DFT results

Within GGA-PBEsol, ordered Sn0.5Si0.5O2 in I4_1md is found to have a D_calc of 5.811 g/cc, an average nearest-neighbor distance of 1.813 Å, a cell length a of 6.381 Å, a lattice parameter c of 5.916 Å and an average of the 6 shortest interatomic distances from the Sn site of 2.034 Å. HgBa2FeO4 in P4/mmm was studied in GGA-PBEsol, where its D_calc equals 6.809 g/cc, its average nearest-neighbor distance equals 2.229 Å, its cell length a equals 3.897 Å, its lattice parameter c equals 9.558 Å and its average of the 4 shortest interatomic distances from the Fe site equals 1.903 Å. Within GGA-PBEsol, ordered Cd0.5Zn0.5Ga2O4 in F-43m (+3% uniaxial strain along [001]) is found to have a D_calc of 6.298 g/cc, an average nearest-neighbor distance of 2.001 Å, a d_min(Ga–first shell) of 1.978 Å, a distance from Ga to its farthest first-shell neighbor of 2.070 Å and a mean transverse strain ε_trans of -1.159 %. Within GGA-PBEsol, MnAs in P63/mmc (started as wurtzite) (remark: not the ground state) is found to have a D_calc of 5.740 g/cc, an average nearest-neighbor distance of 2.435 Å, a cell length a of 4.221 Å, a lattice parameter c of 4.870 Å and a shortest Mn–X distance (X any atom) of 2.435 Å. Experimentally, it has a density of 6.18 g/cm³ and a = 3.71, c = 5.691 Å (NiAs type, 293 K). ordered In1.5Ga0.5O3 in R-3 (R-3 order with 12% unlike pairs) was studied in GGA-PBE, where its D_calc equals 6.817 g/cc, its average nearest-neighbor distance equals 2.078 Å, its cell length a equals 5.437 Å and its lattice parameter c equals 29.12 Å. Within GGA-PBE, SiSSe in I2_12_12_1 is found to have a D_calc of 3.041 g/cc, an average nearest-neighbor distance of 2.209 Å, a cell length a of 5.697 Å, a b of 5.939 Å, a lattice parameter c of 8.981 Å and an average of the 4 shortest interatomic distances from the Si site of 2.232 Å. When SiSSe (phase not stated) is measured, the density is 2.67 g/cm³ (orthorhombic, shock-synthesised, X-ray density). CuPt-ordered In0.5Al0.5P in R3m was studied in GGA-PBEsol, where its D_calc equals 3.709 g/cc, its average nearest-neighbor distance equals 2.407 Å, its cell length a equals 4.009 Å, its lattice parameter c equals 19.66 Å and its average of the 4 shortest interatomic distances from the In site equals 2.511 Å. NbMoN2Cl2 in P-6m2 was studied in PBE+D3(BJ), where its D_calc equals 5.464 g/cc, its average nearest-neighbor distance equals 2.299 Å, its cell length a equals 3.088 Å, its lattice parameter c equals 10.59 Å and its average of the 3 shortest interatomic distances from the Cl site equals 2.501 Å. Within GGA-PBEsol, ZrGeSi4N8 in Pm is found to have a D_calc of 3.909 g/cc, an average nearest-neighbor distance of 1.762 Å, a cell length a of 7.859 Å, a b of 3.010 Å, a lattice parameter c of 7.887 Å and a β angle of the conventional unit cell of 117.9 deg. IrPdNi2Si4 in Pm was studied in GGA-PBE, where its D_calc equals 8.034 g/cc, its average nearest-neighbor distance equals 2.363 Å, its cell length a equals 5.371 Å, its b equals 3.431 Å, its lattice parameter c equals 5.926 Å and its β angle of the conventional unit cell equals 90.33 deg. Within GGA-PBEsol, HfGeZr2O8 in I-42m is found to have a D_calc of 7.198 g/cc, an average nearest-neighbor distance of 1.947 Å, a cell length a of 4.989 Å, a lattice parameter c of 10.41 Å and an average of the 4 shortest interatomic distances from the Ge site of 1.796 Å. Within GGA-PBE, AgBiO2 in R-3m is found to have a D_calc of 9.108 g/cc, an average nearest-neighbor distance of 2.476 Å, a cell length a of 3.605 Å, a lattice parameter c of 16.95 Å and an average of the 6 shortest interatomic distances from the Ag site of 2.604 Å.